Computed values

At the r²SCAN level, an O atom (neighbours Ga at 1.86 Å (which has 4 O), Ga at 1.88 Å (4 O), Ga at 1.92 Å (3 O); 3.09 Å from the defect) at an O vacancy (charge +1; the missing O was bonded to 2 Ga and 1 Zn; nearest metals Ga at 1.8 Å, Zn at 2.2 Å, Ga at 2.9 Å, Zn at 2.9 Å and Ga at 3.2 Å) in non-crystalline Ga-Zn oxide of metal composition Ga:Zn = 1:1 (remark: a learned potential made the glass; this form is never the stable one in HSE06) shows a s-like net spin within the atom's PAW radius of 0.006 electrons and an on-site p spin magnetisation within the PAW radius of 0.035 electrons.
At the HSE06 on r²SCAN geometries level, an In atom (neighbours O at 2.04, 2.19, 2.20 and 2.26 Å; nearest metal Ga at 3.02 Å; 2.04 Å from the defect) at an O vacancy (charge +1; the missing O was bonded to 2 In and 1 Ga; nearest metals Ga at 1.8 Å, In at 2.0 Å, In at 2.9 Å, In at 3.3 Å and Zn at 3.3 Å) in amorphous In-Ga-Zn oxide (In:Ga:Zn = 3:1:1) (remark: a learned potential made the glass; this form is never the stable one in HSE06) shows a s-like net spin within the atom's PAW radius of 0.077 electrons, an on-site p spin magnetisation within the PAW radius of 0.045 electrons and a d component of the site-projected spin magnetisation (PAW sphere) of 0.012 electrons.
At the r²SCAN level, a Ga atom (neighbours O at 1.81, 1.82 and 1.87 Å; nearest metal Ga at 2.80 Å; 1.83 Å from the defect) with the most spin in its sphere at an O vacancy holding one H (charge 0; as H on metal; the missing O was bonded to 2 Ga and 1 Zn; nearest metals Ga at 1.7 Å, Ga at 1.8 Å, Zn at 2.4 Å, Ga at 2.9 Å and Ga at 3.1 Å) in non-crystalline Ga-Zn oxide of metal composition Ga:Zn = 5:1 (remark: a learned potential made the glass; this form is never the stable one in HSE06) shows a s-like net spin within the atom's PAW radius of 0.060 electrons, an on-site p spin magnetisation within the PAW radius of 0.103 electrons and a d component of the site-projected spin magnetisation (PAW sphere) of 0.014 electrons.
According to HSE06 on r²SCAN geometries, a Ga atom (neighbours O at 1.87, 1.92, 1.92 and 1.92 Å; nearest metal Ga at 2.77 Å; 1.81 Å from the defect) at an O vacancy (charge +1; the missing O was bonded to 3 Ga; nearest metals Ga at 1.5 Å, Ga at 1.8 Å, Ga at 2.3 Å, Ga at 3.2 Å and Ga at 3.3 Å) in amorphous Ga$_{2}$O$_{3}$ (remark: a learned potential made the glass; this form is never the stable one in HSE06) has a s-like net spin within the atom's PAW radius of 0.041 electrons, an on-site p spin magnetisation within the PAW radius of 0.071 electrons and a d component of the site-projected spin magnetisation (PAW sphere) of 0.018 electrons.
According to LAK on r²SCAN geometries, a Zn atom (neighbours O at 1.87, 1.99 and 2.07 Å; H at 1.72 Å; nearest metal Ga at 2.95 Å; 1.72 Å from the defect) at an O vacancy holding one H (charge 0; as H on metal; the missing O was bonded to 1 Ga and 2 Zn; nearest metals Ga at 1.7 Å, Zn at 2.1 Å, In at 2.6 Å, Zn at 3.0 Å and Zn at 3.4 Å) in amorphous InGaZnO4 (remark: a learned potential made the glass; this form is never the stable one in HSE06) has a s-like net spin within the atom's PAW radius of 0.004 electrons, an on-site p spin magnetisation within the PAW radius of 0.005 electrons and a d component of the site-projected spin magnetisation (PAW sphere) of 0.002 electrons.
At the LAK on r²SCAN geometries level, an O atom (neighbours Zn at 1.92 Å (which has 3 O), Zn at 1.93 Å (4 O), Zn at 2.01 Å (4 O), In at 2.13 Å (6 O); 2.42 Å from the defect) with the most spin in its sphere at interstitial H (charge 0; as H on metal; nearest metals Zn at 1.6 Å, Zn at 1.7 Å, Zn at 2.8 Å, In at 2.9 Å and Zn at 3.4 Å) in amorphous In-Zn oxide (In:Zn = 1:3) (remark: a learned potential made the glass; the structure isn't a minimum in HSE06; this form is never the stable one in HSE06) shows a s-like net spin within the atom's PAW radius of 0.004 electrons and an on-site p spin magnetisation within the PAW radius of 0.146 electrons.
According to r²SCAN, an O atom (neighbours Ga at 1.83 Å (which has 4 O), In at 2.10 Å (3 O), In at 2.32 Å (5 O); 3.21 Å from the defect) at an O vacancy (charge +1; the missing O was bonded to 2 In and 1 Ga; nearest metals In at 1.5 Å, Ga at 2.6 Å, In at 2.7 Å, Zn at 3.2 Å and In at 4.7 Å) in amorphous phase of In-Ga-Zn-O with 4:1:1 cation stoichiometry (remark: a learned potential made the glass; this form is never the stable one in HSE06) has a s-like net spin within the atom's PAW radius of 0.005 electrons and an on-site p spin magnetisation within the PAW radius of 0.056 electrons.
According to LAK on r²SCAN geometries, an O atom (neighbours Ga at 1.87 Å (which has 4 O), Ga at 1.98 Å (3 O), Ga at 2.04 Å (5 O), In at 2.40 Å (6 O); 2.9 Å from the defect) at an O vacancy (charge +1; the missing O was bonded to 3 Ga; nearest metals Ga at 1.8 Å, Ga at 2.3 Å, Ga at 2.7 Å, Ga at 2.9 Å and Ga at 3.0 Å) in amorphous In-Ga oxide (In:Ga = 1:2) (remark: a learned potential made the glass; it may ionize in a larger cell; this form is never the stable one in HSE06) has a s-like net spin within the atom's PAW radius of 0.010 electrons and an on-site p spin magnetisation within the PAW radius of 0.042 electrons.
At the LAK on r²SCAN geometries level, a Ga atom (neighbours O at 1.80, 1.80 and 1.92 Å; nearest metal Ga at 2.80 Å; 1.65 Å from the defect) with the most spin in its sphere at an O vacancy holding one H (charge 0; as H on metal; the missing O was bonded to 2 Ga and 1 Zn; nearest metals Ga at 1.6 Å, Ga at 1.8 Å, Zn at 2.1 Å, Ga at 3.2 Å and Ga at 3.3 Å) in non-crystalline Ga-Zn oxide of metal composition Ga:Zn = 2:1 (remark: a learned potential made the glass; this form is never the stable one in HSE06) shows a s-like net spin within the atom's PAW radius of 0.056 electrons, an on-site p spin magnetisation within the PAW radius of 0.093 electrons and a d component of the site-projected spin magnetisation (PAW sphere) of 0.014 electrons.
At the LAK on r²SCAN geometries level, an In atom (neighbours O at 2.04, 2.11, 2.15, 2.15 and 2.17 Å; nearest metal Zn at 3.12 Å; 2.61 Å from the defect) at an O vacancy (charge +1; the missing O was bonded to 3 In and 1 Ga; nearest metals In at 2.4 Å, In at 2.4 Å, In at 2.6 Å, Ga at 2.9 Å and Zn at 3.1 Å) in amorphous In-Ga-Zn oxide (In:Ga:Zn = 1:2:1) (remark: a learned potential made the glass; it may ionize in a larger cell; this form is never the stable one in HSE06) shows a s-like net spin within the atom's PAW radius of 0.003 electrons, an on-site p spin magnetisation within the PAW radius of -0.002 electrons and a d component of the site-projected spin magnetisation (PAW sphere) of 0.000 electrons.
According to LAK on r²SCAN geometries, a Zn atom (neighbours O at 1.89, 1.95, 1.97 and 1.99 Å; nearest metal In at 2.88 Å; 6.0 Å from the defect) at an O vacancy holding one H (charge 0; as H on metal; the missing O was bonded to 1 Ga and 3 Zn; nearest metals Zn at 1.5 Å, Ga at 2.1 Å, Zn at 2.6 Å, Zn at 3.1 Å and Ga at 3.2 Å) in amorphous phase of In-Ga-Zn-O with 1:3:6 cation stoichiometry (remark: a learned potential made the glass; this form is never the stable one in HSE06) has a s-like net spin within the atom's PAW radius of 0.002 electrons, an on-site p spin magnetisation within the PAW radius of 0.003 electrons and a d component of the site-projected spin magnetisation (PAW sphere) of 0.002 electrons.
According to HSE06 on r²SCAN geometries, an In atom (neighbours O at 2.12, 2.21, 2.22, 2.23, 2.29 and 2.31 Å; nearest metal Zn at 3.06 Å; 3.09 Å from the defect) at interstitial H (charge 0; as H on metal; nearest metals Zn at 1.7 Å, In at 2.0 Å, Zn at 2.8 Å, Zn at 2.9 Å and Zn at 3.0 Å) in amorphous phase of In-Ga-Zn-O with 2:1:3 cation stoichiometry (remark: a learned potential made the glass; the structure isn't a minimum in HSE06; this form is never the stable one in HSE06) has a s-like net spin within the atom's PAW radius of -0.002 electrons, an on-site p spin magnetisation within the PAW radius of -0.002 electrons and a d component of the site-projected spin magnetisation (PAW sphere) of 0.000 electrons.
At the HSE06 on r²SCAN geometries level, an O atom (neighbours In at 2.09 Å (which has 5 O), In at 2.15 Å (6 O), In at 2.36 Å (5 O), In at 2.41 Å (5 O); 3.05 Å from the defect) at an O vacancy (charge +1; the missing O was bonded to 2 In and 2 Zn; nearest metals In at 2.0 Å, Zn at 2.0 Å, In at 2.5 Å, Zn at 2.7 Å and Zn at 3.1 Å) in amorphous phase of In-Ga-Zn-O with 5:1:6 cation stoichiometry (remark: a learned potential made the glass; it may ionize in a larger cell; this form is never the stable one in HSE06) shows a s-like net spin within the atom's PAW radius of 0.012 electrons and an on-site p spin magnetisation within the PAW radius of 0.031 electrons.
At the r²SCAN level, a Zn atom (neighbours O at 2.06, 2.07, 2.07, 2.11 and 2.23 Å; nearest metal Zn at 2.81 Å; 4.23 Å from the defect) at an O vacancy (charge +1; the missing O was bonded to 3 In; nearest metals In at 2.0 Å, In at 2.0 Å, In at 2.2 Å, Zn at 3.2 Å and Zn at 3.2 Å) in non-crystalline In-Zn oxide of metal composition In:Zn = 1:5 (remark: a learned potential made the glass; it may ionize in a larger cell; this form is never the stable one in HSE06) shows a s-like net spin within the atom's PAW radius of 0.002 electrons, an on-site p spin magnetisation within the PAW radius of 0.002 electrons and a d component of the site-projected spin magnetisation (PAW sphere) of 0.002 electrons.
According to HSE06 on r²SCAN geometries, an In atom (neighbours O at 2.06, 2.12, 2.17, 2.19, 2.30 and 2.45 Å; nearest metal In at 3.16 Å; 5.32 Å from the defect) at an O vacancy (charge +1; the missing O was bonded to 2 In and 1 Ga; nearest metals In at 2.0 Å, Ga at 3.1 Å, In at 3.1 Å, Ga at 3.2 Å and Ga at 3.2 Å) in non-crystalline In-Ga oxide of metal composition In:Ga = 1:1 (remark: a learned potential made the glass; this form is never the stable one in HSE06) has a s-like net spin within the atom's PAW radius of 0.002 electrons, an on-site p spin magnetisation within the PAW radius of 0.000 electrons and a d component of the site-projected spin magnetisation (PAW sphere) of 0.000 electrons.
At the HSE06 on r²SCAN geometries level, an O atom (neighbours Ga at 1.84 Å (which has 4 O), Zn at 1.93 Å (3 O), Zn at 2.14 Å (4 O); 2.18 Å from the defect) at an O vacancy holding one H (charge 0; as H on metal; the missing O was bonded to 1 Ga and 2 Zn; nearest metals Ga at 1.8 Å, Zn at 1.9 Å, Zn at 2.1 Å, Zn at 3.0 Å and Ga at 3.4 Å) in non-crystalline Ga-Zn oxide of metal composition Ga:Zn = 1:2 (remark: a learned potential made the glass; this form is never the stable one in HSE06) shows a s-like net spin within the atom's PAW radius of 0.004 electrons and an on-site p spin magnetisation within the PAW radius of 0.049 electrons.
At the LAK on r²SCAN geometries level, a Zn atom (neighbours O at 1.93, 1.95, 1.96 and 2.02 Å; nearest metal Ga at 2.93 Å; 2.79 Å from the defect) at an O vacancy (charge +1; the missing O was bonded to 1 Ga and 2 Zn; nearest metals Ga at 1.8 Å, Zn at 2.0 Å, Zn at 2.7 Å, Zn at 2.8 Å and Zn at 2.8 Å) in non-crystalline Ga-Zn oxide of metal composition Ga:Zn = 1:5 (remark: a learned potential made the glass; this form is never the stable one in HSE06) shows a s-like net spin within the atom's PAW radius of -0.003 electrons, an on-site p spin magnetisation within the PAW radius of -0.003 electrons and a d component of the site-projected spin magnetisation (PAW sphere) of 0.002 electrons.
At the r²SCAN level, an In atom (neighbours O at 2.06, 2.22, 2.26, 2.33, 2.52 and 2.55 Å; nearest metal Zn at 2.77 Å; 2.78 Å from the defect) with the most spin in its sphere at an O vacancy (charge +1; the missing O was bonded to 2 In and 2 Zn; nearest metals Zn at 1.7 Å, In at 2.3 Å, In at 2.8 Å, Zn at 3.1 Å and Ga at 3.1 Å) in amorphous phase of In-Ga-Zn-O with 1:1:2 cation stoichiometry (remark: a learned potential made the glass; it may ionize in a larger cell; this form is never the stable one in HSE06) shows a s-like net spin within the atom's PAW radius of 0.079 electrons, an on-site p spin magnetisation within the PAW radius of 0.039 electrons and a d component of the site-projected spin magnetisation (PAW sphere) of 0.004 electrons.
According to HSE06 on r²SCAN geometries, an In atom (neighbours O at 2.08, 2.14, 2.16 and 2.39 Å; nearest metal Zn at 3.24 Å; 2.04 Å from the defect) with the most spin in its sphere at an O vacancy (charge +1; the missing O was bonded to 1 In, 1 Ga and 1 Zn; nearest metals In at 2.0 Å, Ga at 2.1 Å, Zn at 2.2 Å, Ga at 3.3 Å and Ga at 3.7 Å) in amorphous phase of In-Ga-Zn-O with 1:4:1 cation stoichiometry (remark: a learned potential made the glass; this form is never the stable one in HSE06) has a s-like net spin within the atom's PAW radius of 0.156 electrons, an on-site p spin magnetisation within the PAW radius of 0.072 electrons and a d component of the site-projected spin magnetisation (PAW sphere) of 0.009 electrons.
At the HSE06 on r²SCAN geometries level, an In atom (neighbours O at 2.04, 2.06, 2.06, 2.13 and 2.64 Å; nearest metal Zn at 2.81 Å; 4.97 Å from the defect) at an O vacancy (charge +1; the missing O was bonded to 2 In and 1 Ga; nearest metals Ga at 1.8 Å, In at 2.5 Å, In at 2.5 Å, Zn at 2.9 Å and Ga at 3.0 Å) in amorphous phase of In-Ga-Zn-O with 2:3:1 cation stoichiometry (remark: a learned potential made the glass; it may ionize in a larger cell; this form is never the stable one in HSE06) shows a s-like net spin within the atom's PAW radius of 0.011 electrons, an on-site p spin magnetisation within the PAW radius of 0.005 electrons and a d component of the site-projected spin magnetisation (PAW sphere) of 0.000 electrons.
At the r²SCAN level, an In atom (neighbours O at 2.08, 2.09, 2.22 and 2.27 Å; nearest metal Zn at 2.97 Å; 1.92 Å from the defect) with the most spin in its sphere at an O vacancy holding one H (charge 0; as H on metal; the missing O was bonded to 1 In and 3 Zn; nearest metals In at 1.9 Å, Zn at 1.9 Å, In at 2.4 Å, In at 2.6 Å and Zn at 3.2 Å) in amorphous In-Zn oxide (In:Zn = 1:2) (remark: a learned potential made the glass; it may ionize in a larger cell; this form is never the stable one in HSE06) shows a s-like net spin within the atom's PAW radius of 0.058 electrons, an on-site p spin magnetisation within the PAW radius of 0.042 electrons and a d component of the site-projected spin magnetisation (PAW sphere) of 0.007 electrons.
According to LAK on r²SCAN geometries, an In atom (neighbours O at 2.11, 2.17, 2.19, 2.19, 2.22 and 2.23 Å; nearest metal Ga at 3.02 Å; 3.42 Å from the defect) at interstitial H (charge 0; as H on metal; nearest metals Ga at 1.9 Å, Zn at 2.6 Å, Ga at 2.7 Å, Ga at 2.8 Å and In at 2.9 Å) in amorphous phase of In-Ga-Zn-O with 2:1:1 cation stoichiometry (remark: a learned potential made the glass; this form is never the stable one in HSE06) has a s-like net spin within the atom's PAW radius of -0.002 electrons, an on-site p spin magnetisation within the PAW radius of -0.002 electrons and a d component of the site-projected spin magnetisation (PAW sphere) of 0.000 electrons.
According to LAK on r²SCAN geometries, an O atom (neighbours Ga at 1.80 Å (which has 4 O), Zn at 1.89 Å (3 O), Zn at 2.05 Å (4 O); 2.66 Å from the defect) at an O vacancy holding two H (charge +1; as two H on metals; the missing O was bonded to 2 In, 1 Ga and 1 Zn; nearest metals In at 2.1 Å, In at 2.1 Å, Ga at 2.3 Å, Zn at 2.8 Å and Ga at 3.3 Å) in amorphous phase of In-Ga-Zn-O with 3:1:2 cation stoichiometry (remark: a learned potential made the glass; this form is never the stable one in HSE06) has a s-like net spin within the atom's PAW radius of 0.003 electrons and an on-site p spin magnetisation within the PAW radius of 0.093 electrons.
According to LAK on r²SCAN geometries, a Ga atom (neighbours O at 1.84, 1.85, 1.87 and 1.88 Å; nearest metal In at 3.00 Å; 2.71 Å from the defect) at interstitial H (charge 0; as H on metal; nearest metals In at 2.2 Å, Ga at 2.7 Å, Ga at 2.9 Å, Zn at 3.0 Å and Zn at 3.0 Å) in amorphous phase of In-Ga-Zn-O with 1:3:2 cation stoichiometry (remark: a learned potential made the glass; this form is never the stable one in HSE06) has a s-like net spin within the atom's PAW radius of -0.001 electrons, an on-site p spin magnetisation within the PAW radius of -0.003 electrons and a d component of the site-projected spin magnetisation (PAW sphere) of -0.001 electrons.